Crystal; Space group; Theory; Conduction-band effective mass [m₀]
Ba2ScNaO4; P4/mmm; DFT-PBEsol; 0.42
MgIn2SeS2Te; P1; TASK; 0.33